Calculations on a free-standing 1.11 nm thick (111) film of Ir (Fm-3m) (slab of 5 atomic layers, ordered Cl adlayer (7.8 atoms/nm²) on the top surface) with PBEsol on rescaled r2SCAN geometries (remark: not checked against measurements; the adsorbed atoms are so close that they probably repel and overlap) yield an adsorption energy per Cl atom relative to ½ Cl2 (negative = bound, no ZPE) of -1.23 eV.
With LC-ωPBE-D3(BJ)/SMD//B3LYP-D4, we obtain for the aqueous cleavage of the Si-O bond of SiF2-O in the ring SiF2O(SiH2O)4 (a cluster model of SiO2) by F⁻ (3 further explicit waters, etchant at 1 mol/L, associative path) (remark: this method missed its lab check; in ωB97M-V/SMD it lies below a neighboring minimum, so is no barrier from that side) a G_rel of the 1st TS (forming Si–F bond, 25 °C, zero at separated reactants) of 29.2 kJ mol⁻¹ and a TS4 Gibbs energy ΔG referenced to the separate reactants at 25 °C (Si–O bond rupture) of 28.0 kJ mol⁻¹.
With DFT-PBEsol, we obtain for Ti2P (P-62m) (r²SCAN geometry) an average Fermi velocity of 1.99 ×10⁵ m/s.
Calculations on the reaction Ru(EtCp)(dmpd) → C14H19Ru* + H* (by C-H scission; Ru(EtCp)(dmpd) = (2,4-dimethylpentadienyl)(ethylcyclopentadienyl)ruthenium) at a full inhibitor layer of aniline (bound by aniline → C6H6N* + ½ H2; 1.9 per nm²), less one molecule per cell, on bare Ru(0001) surface (A = 1.57 nm², P = 10 Pa) with transition-state theory on rev-vdW-DF2//r2SCAN+rVV10 (remark: not checked against measurements; with estimated vibrations) yield a base-10 logarithm of the per-site net rate in s⁻¹ at 150 °C, assuming no competing reactions of 4.2, a base-10 logarithm of the per-site net rate in s⁻¹ at 250 °C, assuming no competing reactions of 4.1 and a base-10 logarithm of the per-site net rate in s⁻¹ at 350 °C, assuming no competing reactions of 4.1.
With HISS, we obtain for near-interfacial V_O in an amorphous SiO2/InGaZnO4 bilayer, both layers amorphous (6.3 Å deep in a-InGaZnO4 from interface 2, bonded to 2 In and 2 Zn, for EF at the valence band edge of a-InGaZnO4 and O2 molecules as the reservoir) (remark: one site in one model; not converged with the cell's size; not checked against measurements) a formation energy of the 0 charge state of 4.22 eV.
Calculations on polar orthorhombic (Pca21) ZrO2 with Ni on 6.25% of the cation sites and compensating vacancies on 3.12% of the O sites (stress-free, one quasi-random Zr30Ni2O62 cell) with DFT-PBEsol (remark: not checked against measurements) yield a lattice constant a of 5.232 angstrom, a cell length b of 5.049 angstrom and a c-axis lattice parameter of 5.082 angstrom.
Calculations on the aqueous cleavage of the Ge-Ge bond of Ge(GeH3)(OH)2-GeH3 (a cluster model of germanium) by H3PO4 (3 further explicit waters, etchant at 1 mol/L, associative path) with LC-ωPBE-D3(BJ)/SMD//B3LYP-D4 (remark: this method missed its lab check) yield a G(reactant complex) − G(separated reactants) at 25 °C of 7.3 kJ mol⁻¹, a G_rel of the Ge–O bond-forming, H-transfer transition state TS1 (25 °C, zero at separated reactants) of 127.7 kJ mol⁻¹, a relative free energy ΔG of the adduct IM1 at 25 °C (separated reactants taken as zero) of 105.7 kJ mol⁻¹, a Gibbs free energy of TS2 (Ge–Ge bond cleavage) relative to the separated reactants at 25 °C of 156.0 kJ mol⁻¹, a ΔG of the second intermediate vs. separated reactants (bond broken, new group bound to the center, 25 °C) of 134.1 kJ mol⁻¹ and a ΔG(separated reactants → product complex) at 25 °C of -3.0 kJ mol⁻¹.
Calculations on the gas-phase dissociation WO2S⁻ → WOS⁻ + O with ωB97M-V//ωB97X-D3(BJ) (remark: not checked against measurements) yield an E_diss at 0 K of 7.64 eV.
Calculations on W(C6H6)2 adsorbed on the W(110) surface with r2SCAN+rVV10//rev-vdW-DF2 (remark: the same calculation in rev-vdW-DF2 missed its lab check) yield a binding energy to the surface (negative if bound) of -2.23 eV and a formation energy w.r.t. W(s) + CH4(g) + H2(g) of 14.91 eV.
Calculations on V_Al-H_i in AlN (charge 0, spin 1, about Cs symmetry, nucleus: Al with 4 N at 1.84 to 1.92 Å, 4.55 Å from the atom with the most spin) with r2SCAN on HSE06 geometries yield an aluminum-27 nuclear quadrupole coupling eQV_zz/h of -4.91 MHz and a net unpaired spin inside the atomic Voronoi polyhedron of 0.002 electrons.
With r2SCAN+rVV10, we obtain for a Hf atom (in C9H24HfN3; bonded to 3 N, and to 2 N of the surface) of the adsorbed product of the step N-H* + Hf(NEtMe)4 → N-Hf(NEtMe)3* + HNEtMe on NH2-terminated α-cristobalite SiO2(101) (4.9 NH2/nm²) (surface coverage 0.61 nm⁻²) (remark: one of several forms of this termination; the surface is metastable, as it has a lower form; the product may have lower forms) a shortest Hf-N bond distance of 2.04 angstrom, a largest bonded Hf–N distance of 2.08 angstrom, a shortest adsorbate–surface Hf–N distance of 2.11 angstrom, a largest Hf(adsorbate)–N(surface) bond distance of 2.62 angstrom and a height above the topmost non-hydrogen atom of the adsorbate-free surface of 1.5 angstrom.
With r2SCAN+rVV10, we obtain for the short-circuited MoSi2/o-Hf0.5Zr0.5O2/MoSi2 heterostructure (polar Pca2_1 phase, Si-terminated electrodes, all layers (001)-oriented) (8 cation planes thick, ordered alloy, tetragonal MoSi2 strained to fit the film, abrupt single-domain model, polarization counted from cubic fluorite, polarized from bottom to top, with one O vacancy in the outermost layer at the bottom interface, one per 53 Å², neutral cell) (remark: not checked against measurements) a vacancy formation energy E_f (O2 reference at 0 K, no correction) of 4.24 eV, a net electrons gained by the bottom electrode's host atoms from the defect (QTAIM) of 1.23 and a defect-induced change in total Bader electron population of the top electrode's host atoms of 0.02.
With optB88-vdW//rev-vdW-DF2, we obtain for the reaction CH3CH(CH3)O* → CH3CHCH3* + O* on Al-terminated Al3Ti(110) (remark: the same calculation in rev-vdW-DF2 missed its lab check; the barrier may be too low, as DFT didn't follow the whole path) an activation barrier relative to the adsorbed reactant of 0.66 eV.
With DFT-HSE06, we obtain for interstitial H near the interface of nitrided SiO2 on 4H-SiC(11-20) (1.5 Å into the amorphous SiO2 from interface 2, bonded to 1 N at charge +1, bonded to 1 Si at charge -1, Fermi level at the VBM of 4H-SiC, against H2 molecules) (remark: one site in one model; its depth differs with its charge; not checked against measurements) a formation energy of the +1 charge state of -1.45 eV.
With optB88-vdW//rev-vdW-DF2, we obtain for the reaction 3 MoCl4(g) + 7/2 SiH2I2(g) → Mo3Si(s) + 5/2 SiCl2(g) + 7 HCl(g) + 7 I(g) (remark: this method missed its lab check, putting depositions too far uphill) an electronic contribution to the reaction energy of 12.90 eV, a Gibbs free energy change at 200 °C for gaseous reactants and products each at 1 bar of 7.58 eV, a Gibbs free energy change at 300 °C for gaseous reactants and products each at 1 bar of 6.49 eV and a Gibbs free energy change at 400 °C for gaseous reactants and products each at 1 bar of 5.42 eV.
With RPBE//r2SCAN+rVV10, we obtain for the reaction H2O(g) → O(surface) + H2(g) on O-adsorbed Cu(100) (θ = 11.8 O/nm², initially adsorbate-free surface) (in-plane supercell area: 1.01 nm2) (remark: r2SCAN+rVV10 missed its lab check; a rebuilt layer, which a real surface needn't reach) a mean reaction energy between zero coverage and this coverage of 1.32 eV.
With DFT-r2SCAN, we obtain for an In atom (bonded to 5 O; 3.73 Å from the defect) at interstitial H (charge -1; as a hydroxyl; nearest metals In at 2.6 Å, Ga at 2.7 Å, In at 2.7 Å, In at 3.1 Å and Zn at 3.2 Å) in a-In–Ga–Zn–O with cation ratio In:Ga:Zn = 10:1:1 (remark: such values missed their lab check, which had only other elements; a learned potential made the glass; metals trap two of the electrons, and in HSE06 such forms are almost never as stable as charge +1; includes a lasting rearrangement of the glass) a C_Q(¹¹⁵In) of -154 MHz and an asymmetry ηQ of the quadrupole coupling tensor of 0.66.
With DFT-PBEsol, we obtain for wurtzite AlN co-doped with Mg (8.33% of cation sites) and Hf (8.33% of cation sites) ((0001) film, 0% biaxial strain, one Al40Mg4Hf4N48 SQS) (remark: the same calculation in r2SCAN+rVV10 missed its lab check) an ε∞ perpendicular to c of 4.88 and an electronic contribution-only relative permittivity ε∞,33, 3 ∥ c of 5.19.
With r2SCAN+rVV10, we obtain for the reaction CH3* + H* → CH4(g) (recombinative desorption) at two neighbouring top atoms (Ga-CH3 and Ga-H) on GaN (0001) (otherwise H-covered, in-plane strain: −1.5%) (H coverage of 3/4 monolayer, surface supercell of 1.02 nm²) (remark: not checked against measurements) a reaction energy ΔEr to the isolated products of 2.11 eV, a reaction energy with products still adsorbed of 2.10 eV and an E_des (product) of 0.01 eV.
With HSE06 on r2SCAN geometries, we obtain for Pt on Ge's site at the perfect screw dislocation in Ge (Fd-3m) (Burgers vector 1/2⟨110⟩, line along ⟨110⟩, core structure: glide set, reconstructed with a double period, one defect per 16.1 Å of line) (remark: the same calculation in r2SCAN missed its lab check in Si; an electronic state is unsure) a dislocation binding energy for a Fermi level 0.17 eV above the valence band maximum, positive if attractive of 1.38 eV and a dislocation binding energy for a Fermi level 0.42 eV above the valence band maximum, positive if attractive of 1.38 eV.
With HSE06 on r2SCAN geometries, we obtain for an O atom (bonded to 1 In and 2 Zn; 2.63 Å from the defect) at interstitial H (charge -1; as H on metal; nearest metals Ga at 1.7 Å, Zn at 1.8 Å, Zn at 2.1 Å, Zn at 3.3 Å and Ga at 3.7 Å) in low-density a-InGaZnO4 model with ρ = 5.53 g·cm⁻³ (remark: such values missed their lab check; a learned potential made the glass; usually not the lowest form at this charge; includes a lasting rearrangement of the glass) an oxygen-17 quadrupolar coupling C_Q of 4.51 MHz.
With DFT-r2SCAN, we obtain for fcc copper (110) surface beneath a thin melt-quenched layer of SiO2 (39 atoms/nm² layer, averaged over 2 samples, 108 Å² surface cell) (remark: not checked against measurements; a learned potential made the layer) a k∥-conserving fraction of electron reflection of 0.65 and an electron band-switching probability on reflection of 0.00.
Calculations on an ordered monolayer of the phosphonic acid C4H11O3P (R-PO(OH)2 → RPO3* + H2, R = butyl) on bare Mo(110) (4.77 molecules per nm², 1 per cell) with r2SCAN+rVV10 on rev-vdW-DF2 geometries (remark: this kind of calculation missed its lab check; such changes were mostly too negative) yield a Φ_coated − Φ_uncoated of -1.30 eV.
With DD-RSH-CAM, we obtain for Mn on Y's site in YAl3N4 (Cm) (an ordered alloy) (remark: a further charge may be stable; this method missed its lab check) a lowest value of q among the stable charge states of -1 e.
With B2GP-PLYP-D3(BJ)//ωB97X-D3(BJ), we obtain for electron-impact cracking of LaCl2(SH) gas to LaCl(SH)⁺ + Cl + 2e⁻ (remark: not checked against measurements) a 0 K thermochemical limit for the reaction of 11.01 eV.
With DFT-r2SCAN, we obtain for an O atom (bonded to 2 Ga and 2 Zn; to 2 Ga and 1 Zn without the defect; 3.69 Å from the defect) at interstitial H (charge -1; as a hydroxyl; nearest metals Zn at 2.4 Å, Zn at 2.5 Å, Zn at 2.6 Å, Ga at 2.6 Å and Zn at 3.0 Å) in a-In–Ga–Zn–O with cation ratio In:Ga:Zn = 1:3:6 (remark: not checked against measurements; a learned potential made the glass; metals trap two of the electrons, and in HSE06 such forms are almost never as stable as charge +1; includes a lasting rearrangement of the glass; without the cell's charged background, about 0.2 eV higher per unit of positive charge; with the core hole its sign may differ) an O 1s binding energy shift in the initial-state approximation, relative to the O mean in the pristine film of 0.16 eV and an initial-state chemical shift of the O 1s XPS binding energy from the same atom's defect-free value of -0.20 eV.
Calculations on a C atom (in C3H7Cl2Si; bonded to 2 H, C and Si) of reacted Si(nPr)Cl3 (split into C3H7Cl2Si (on Hf and O) and Cl (on Hf)) on hydroxylated monoclinic HfO2 (-111) facet with 2.3 terminal OH and 2.3 μ-OH groups per nm² (surface coverage 0.76 nm⁻²) with r2SCAN on r2SCAN+rVV10 geometries (remark: other products may be lower) yield a Q_Bader of C (ground state) of -0.73 e, a Bader charge on core-ionised C, counting the hole's positive charge of -1.40 e and an increase in the adsorbate's Bader electron population with the core hole (an overestimate of the charge transfer) of 0.15.
Calculations on the ligand transfer F* + AlCl3 → Cl* + AlFCl2, which hands Cl to a top Al atom (originally bonded to 3 O and 3 F) on fluorinated α-Al2O3(0001) with 15.3 F/nm² (in-plane supercell area: 1.37 nm2) with r2SCAN+rVV10 (remark: not checked against measurements; a surface atom is also pulled from its site; the product has a lower form) yield a ΔE (separated reactants → separated products) of 2.63 eV and a reaction energy of the product desorption step of 1.77 eV.
With DD-PBE0, we obtain for the fluorine-on-oxygen substitutional defect in Ga2O3 (amorphous) (average over sites) (remark: a learned potential made the glass; not checked against measurements) a (+/-) thermodynamic transition level below the conduction band edge of 0.55 eV.
Calculations on gaseous ZnCp2 (name: bis(cyclopentadienyl)zinc) with binary-encounter-Bethe (BEB) theory on Hartree-Fock orbitals with an ωB97M-V threshold (remark: not checked against measurements) yield a total cross section for ionization by electron impact at 50 eV of 23.1 Å², a total cross section for ionization by electron impact at 70 eV of 24.4 Å², a total cross section for ionization by electron impact at 100 eV of 23.8 Å², a total cross section for ionization by electron impact at 200 eV of 19.1 Å², a total cross section for ionization by electron impact at 500 eV of 11.5 Å² and a total cross section for ionization by electron impact at 1000 eV of 7.09 Å².
Calculations on a free-standing 0.57 nm thick (110) film of CuAl2 (I4/mcm) (5 atomic layers, both faces Al-terminated and cut 1.35 Å above the next Al layer, with 4.9 N atoms/nm² adsorbed in an ordered layer on the top face, 300 K, current along [1-1-1]) with PBEsol on rescaled r2SCAN geometries (remark: not checked against measurements) yield a ballistic-limit G/W of 5.70 G₀/nm, a G_ballistic/A of 0.780 ×10¹⁵ S/m², a per-area ballistic conductance ratio (G/A)/(G/A)_bulk of 0.793, a conductivity relative to bulk at the same constant relaxation time of 0.468 and a G_bal/G_bal,clean along the same crystal direction of 0.698.
With r2SCAN + defect scattering theory, we obtain for the C_Si defect in TiSi2 (Cmcm) (Wyckoff 4c site of Si, shortest interatomic distance 2.38 Å (to Si)) (remark: not checked against measurements) a Tr(Δρ0)/(3c) (c → 0) of 5.52 μΩ cm per at.%, an a-axis residual resistivity per atomic percent in the dilute limit of 4.86 μΩ cm per at.%, a b-axis residual resistivity per atomic percent in the dilute limit of 7.95 μΩ cm per at.% and a residual resistivity increase per at.% of defects along [001], dilute limit of 3.74 μΩ cm per at.%.